Computed values

| compound | symmetry | method | E_f [eV/atom] |
|---|---|---|---|
| L12 ScGa3 | Pm-3m | MACE-MPA-0 (machine-learned potential) | -0.51 |
| Nb3AlC2N2 | Cm | PET-OMat-S (machine-learned potential) | -0.46 |